* barium titanate (BaTiO3) (P4bm): DFT (r2SCAN) static dielectric constant 73.4 [observed: BaTiO3 (P4mm): static permittivity 1700 (poled ceramic)]